r2SCAN molecular dynamics run on Br-passivated 2×1 Si(100) surface with each dimer atom capped by a single Br, recoil ejection of SiBr from the surface, kick along the outward normal to the group SiBr as a whole, which has 3 Si-Si bonds to the surface and whose Si lies 2.10 Å below the highest atom, 1.18 nm² cell at 0 K (remark: this method missed its lab check on differences between elements' cohesive energies; a weaker kick already tears the group apart; the threshold for a recoil of one of its atoms alone could be quite different) finished: threshold recoil energy = 16.9 eV, ratio of the threshold recoil energy to the frozen-atom removal energy = 2.75